When ordered Sc3Hf0.5Zr0.5O (space group No. 8) is calculated with HSE06, the average DOS within approximately ±0.4 eV of the Fermi level is 0.715 states/eV per atom and the mixing enthalpy with respect to Cm Sc3ZrO and Cm Sc3HfO is -1.402 meV/atom. We ran LDA on Au at the Pd position (12-fold site) in PdNi2Ge2 (space group No. 1) (1 out of 6) and found that its average DOS within approximately ±0.4 eV of the Fermi level is 0.437 states/eV per atom. When a neutral Cu-on-In antisite in NbCuIn2 (space group P4/mmm) (32-atom cell) is calculated with PBEsol, the average DOS within approximately ±0.4 eV of the Fermi level is 0.327 states/eV per atom. When Pd at the Co position in TaCoAl5 (space group No. 123) (1 out of 4) is calculated with HSE06, the average DOS within approximately ±0.4 eV of the Fermi level is 0.375 states/eV per atom. We ran HSE06 on Ga2Al6N7P (space group P3m1) and found that its average DOS within approximately ±0.4 eV of the Fermi level is 0.045 states/eV per atom. We ran r2SCAN on a neutral Pd-on-Ga antisite defect in Y2PdGa (space group No. 225) (calculated in a cell of 32 atoms) and found that its average DOS within approximately ±0.4 eV of the Fermi level is 0.552 states/eV per atom. We ran r2SCAN+SOC on Zr at the Co position in C15 NbCo2 (space group No. 227) (with 6.25% zirconium) and found that its average DOS within approximately ±0.4 eV of the Fermi level is 1.374 states/eV per atom. We ran HSE06 on Ba substituting for Sr in SrIrZn2 (space group R3m) (1 in 8) (remark: doubtful) and found that its average DOS within approximately ±0.4 eV of the Fermi level is 0.371 states/eV per atom. We ran HSE06 on Sn at the Nb position (site 2 of 2) in Ti2WNb2C5 (space group No. 160) (1 out of 8) (remark: doubtful: the cells may differ in a second way, such as a distortion that only some of them made, so their differences needn't come from the stated change) and found that its average DOS within approximately ±0.4 eV of the Fermi level is 0.234 states/eV per atom. When As substituting for N (site 3 of 4) in Ga2Al3N4P (space group R3m) (1 in 12) is calculated with PBEsol (remark: doubtful: it relaxed to a cell whose proportions differ from the given one's by over 8%), the average DOS within approximately ±0.4 eV of the Fermi level is 0.088 states/eV per atom. When Si at the As position in YPt5As (space group No. 123) (1 out of 4) is calculated with optPBE-vdW, the average DOS within approximately ±0.4 eV of the Fermi level is 0.262 states/eV per atom. We ran r2SCAN on WRu2Ni2 (space group No. 42) and found that its average DOS within approximately ±0.4 eV of the Fermi level is 1.182 states/eV per atom, its Voigt–Reuss–Hill shear modulus is 108.2 GPa, its modulus of elasticity (Hill average) is 287.5 GPa, its VRH Poisson's ratio is 0.329, its vL (polycrystal) is 5.703 km s⁻¹ and its shear sound speed (polycrystalline) is 2.882 km s⁻¹. We ran LDA on In substituting for Sn (site 1 of 3) in Si4GeSn3 (space group P3m1) (16.7% In) and found that its average DOS within approximately ±0.4 eV of the Fermi level is 0.155 states/eV per atom. When Hg at the Zn position in TaRh2Zn (space group No. 139) (1 out of 8) is calculated with r2SCAN, the average DOS within approximately ±0.4 eV of the Fermi level is 0.314 states/eV per atom. We ran PBEsol on RhCo7 (space group Fm-3m) and found that its average DOS within approximately ±0.4 eV of the Fermi level is 1.241 states/eV per atom, its spin polarisation near the Fermi level is -47.42 % and its largest on-site spin moment is 1.826 μB. When Ge at the Bi position in Mg3Rh3Bi (space group No. 166) (1 out of 4) is calculated with HSE06, the average DOS within approximately ±0.4 eV of the Fermi level is 0.293 states/eV per atom. When Al at the Mg position in MgV2O4 (space group No. 74) (1 out of 4) is calculated with optB88-vdW, the average DOS within approximately ±0.4 eV of the Fermi level is 0.388 states/eV per atom, the spin polarisation near the Fermi level is 92.93 %, the net spin magnetization integrated over the cell is 16.99 μB and the largest on-site spin moment is 2.071 μB. We ran WC on LaZnAsN (space group P63mc) and found that its average DOS within approximately ±0.4 eV of the Fermi level is 0.790 states/eV per atom. We ran r2SCAN+rVV10 on TiMnTe4 (space group P-3m1) and found that its average DOS within approximately ±0.4 eV of the Fermi level is 0.463 states/eV per atom, its spin polarisation near the Fermi level is 44.58 % and its largest on-site spin moment is 3.628 μB. We ran HSE12 on Sc3RuAl2 (space group No. 123) and found that its average DOS within approximately ±0.4 eV of the Fermi level is 0.249 states/eV per atom. When a neutral Si vacancy in CrMn2Si (space group No. 123) (calculated in a cell of 32 atoms) is calculated with r2SCAN, the average DOS within approximately ±0.4 eV of the Fermi level is 0.762 states/eV per atom. We ran PBEsol on Au at the Ru position (site 2 of 3) in Ru5NiAl6 (space group No. 123) (1 out of 20) and found that its average DOS within approximately ±0.4 eV of the Fermi level is 0.595 states/eV per atom. We ran HSE06 on a neutral Ga-on-Pd antisite defect in MgPd2Ga (space group No. 123) (calculated in a cell of 32 atoms) and found that its average DOS within approximately ±0.4 eV of the Fermi level is 0.301 states/eV per atom. We ran N12 on a neutral Ga vacancy (6-fold site) in Pt6Ga8Si (space group No. 148) (calculated in a cell of 30 atoms) and found that its average DOS within approximately ±0.4 eV of the Fermi level is 0.236 states/eV per atom.